r2SCAN+rVV10 predicts that a short-circuited metal-ferroelectric-metal capacitor of P4mm PbZr0.5Ti0.5O3(001) with RuO2-terminated SrRuO3(001) as the metal (17 cation planes thick, ending in PbO, ordered alloy, cubic perovskite SrRuO3 strained to fit the film, abrupt single-domain model, planes counted from the interface that the polarization points away from) (remark: not checked against measurements) has an average Bader charge of the cations in cation plane 7 of 1.40 e, an average Bader charge of the cations in cation plane 8 of 2.46 e, an average Bader charge of the cations in cation plane 9 of 1.40 e, an average Bader charge of the cations in cation plane 10 of 2.46 e, an average Bader charge of the cations in cation plane 11 of 1.40 e and an average Bader charge of the cations in cation plane 12 of 2.46 e.
r2SCAN+rVV10 predicts that a shorted capacitor of wurtzite AlN (0001) between Al(001) electrodes (8 cation planes thick, fcc Al strained to fit the film, abrupt single-domain model, planes counted from the interface that the polarization points away from) (remark: not checked against measurements; an electrode reconstructed) has an average Bader charge of the cations in cation plane 7 of 2.39 e and an average Bader charge of the cations in cation plane 8 of 2.17 e.